Simulation summary

Cs₃Tl(TeO₃)₂ (P3m1, no. 156); HSE06 with spin-orbit coupling; HSE06 conduction-band-edge Rashba constant 0.36 eV Å; α_R (VBM, HSE06) 0.17 eV Å; overall single-axis fraction of the CBM spin texture (HSE06) 50 %; direct–fundamental bandgap difference ΔE_g in HSE06 with SOC 0.00 eV; overall uniaxial spin fraction at the valence band maximum in HSE06 50 %; valley splitting at the valence band maximum (HSE06) 0.000 meV
PoO(OH)F (P2₁2₁2₁, no. 19); HSE06 with spin-orbit coupling; HSE06 conduction-band-edge Rashba constant 0.46 eV Å; fraction of the CBM spin texture along a single axis (HSE06) 57 %; overall single-axis fraction of the CBM spin texture (HSE06) 47 %; valley splitting at the valence band maximum (HSE06) 0.000 meV; direct–fundamental bandgap difference ΔE_g in HSE06 with SOC 0.00 eV
Rb₂Po₂O₅ (Pba2, no. 32); HSE06 with spin-orbit coupling; HSE06 conduction-band-edge Rashba constant 2.21 eV Å; fraction of the CBM spin texture along a single axis (HSE06) 86 %; overall single-axis fraction of the CBM spin texture (HSE06) 60 %; valley splitting at the valence band maximum (HSE06) 0.000 meV; direct–fundamental bandgap difference ΔE_g in HSE06 with SOC 0.01 eV
α-formamidinium tin triiodide (Amm2, no. 38); HSE06 with spin-orbit coupling; HSE06 conduction-band-edge Rashba constant 1.41 eV Å; α_R (VBM, HSE06) 0.44 eV Å; overall single-axis fraction of the CBM spin texture (HSE06) 72 %; direct–fundamental bandgap difference ΔE_g in HSE06 with SOC 0.00 eV; overall uniaxial spin fraction at the valence band maximum in HSE06 62 %; valley splitting at the valence band maximum (HSE06) 0.000 meV
TlBiO₂ (Pm, no. 6); HSE06 with spin-orbit coupling; HSE06 conduction-band-edge Rashba constant 0.91 eV Å; fraction of the CBM spin texture along a single axis (HSE06) 78 %; overall single-axis fraction of the CBM spin texture (HSE06) 70 %; valley splitting at the valence band maximum (HSE06) 0.000 meV; direct–fundamental bandgap difference ΔE_g in HSE06 with SOC 0.60 eV
TlGe₃TeI₅ (Pm, no. 6); HSE06 with spin-orbit coupling; HSE06 conduction-band-edge Rashba constant 0.20 eV Å; fraction of the CBM spin texture along a single axis (HSE06) 85 %; overall single-axis fraction of the CBM spin texture (HSE06) 83 %; valley splitting at the valence band maximum (HSE06) 0.000 meV; direct–fundamental bandgap difference ΔE_g in HSE06 with SOC 0.21 eV